crystal, symmetry, system, functional, "energy of the N₂ dissociation transition state, optimised and evaluated with a machine-learned interatomic potential [eV]", ΔE_ads of undissociated N₂ (relaxed and computed with an ML potential) [eV], machine-learned force field (MLFF) energy of side-by-side N₂ dissociation products at MLFF-optimized geometries [eV]
PbPd₂La₂, P4/mbm, (201) face, PET-MAD, 0.50, -0.50, -0.25
ScRuSi, Pnma, (101) surface, PET-MAD, 0.15, -1.32, -0.57
Ru₄SrKP₄, Cmmm, (001) face, PET-MAD, 1.03, -0.71, -2.19
Gd2RuPd, P4/mmm, (001) surface, PET-MAD, 0.41, -1.12, -1.42
CaCu5-type Ni₅Th, -, (101̄0) face, PET-MAD, 0.32, -1.26, -1.83
RuNbP, Pnma, (210) face, PET-MAD, 0.87, -0.64, -0.07